| Crystal | Theory | Result |
|---|---|---|
| tetragonal Ta2Ni (110)/monoclinic In2Ge2O7 (010) junction | r2SCAN+rVV10 | shortest distance across 1.98 Å; interface dipole -0.42 eV |
| TiSi2 (021) (Cmcm)/cubic ZnS (110) junction | r2SCAN+rVV10 | shortest distance across 2.17 Å; interface dipole 0.38 eV |
| hexagonal WB2 (0001)/tetragonal Zr3GeO8 (101) junction | r2SCAN+rVV10 | shortest distance across 2.05 Å; interface dipole 1.65 eV |
| hexagonal PtSb (10-10)/trigonal MgI2 (0001) junction | r2SCAN+rVV10 | shortest distance across 3.74 Å; interface dipole 0.26 eV |
| tetragonal CdSnP2 (100)/cubic AlAs (100) junction, lattice match 2 | r2SCAN+rVV10 | shortest distance across 2.32 Å |
| tetragonal Pt2Si (101)/rhombohedral Sb2Te3 (0001) junction | r2SCAN+rVV10 | shortest distance across 2.62 Å; interface dipole 0.62 eV |
| Pnma Pt3Ge2(100) on R-3m BaGeF6(10-10) | r2SCAN+rVV10 | shortest distance across 2.63 Å; interface dipole 0.29 eV |
| orthorhombic PtSi (100)/orthorhombic ScAlN2 (100) [wurtzite (11-20)] junction | r2SCAN+rVV10 | shortest distance across 1.74 Å; interface dipole 3.22 eV |
| hexagonal TaB2 (0001)/monoclinic V2O5 (001) junction | r2SCAN+rVV10 | shortest distance across 1.97 Å; interface dipole -2.27 eV |
| cubic V (111)/orthorhombic GeS (100) junction | r2SCAN+rVV10 | shortest distance across 2.40 Å; interface dipole -0.33 eV |
| Im-3m W(110) on Fm-3m Ba2MgWO6(110) | r2SCAN+rVV10 | shortest distance across 1.96 Å; interface dipole 1.51 eV |
| cubic InTe (111)/orthorhombic Ag3AsS4 (010) junction | r2SCAN+rVV10 | shortest distance across 2.42 Å; interface dipole -1.09 eV |
| tetragonal Ni3P (101)/tetragonal TeO2 (101) junction | r2SCAN+rVV10 | shortest distance across 1.87 Å; interface dipole -0.18 eV |
| orthorhombic NiGe (101)/cubic LaAlO3 (110) junction | r2SCAN+rVV10 | shortest distance across 1.90 Å; interface dipole 0.52 eV |
| I4/mcm Ta2B(211) on Cmce P(010) | r2SCAN+rVV10 | shortest distance across 1.92 Å; interface dipole -0.08 eV |
| P42/n Hf3Ge(100) on Cmc21 SrBi2Ta2O9(100) | r2SCAN+rVV10 | shortest distance across 1.94 Å |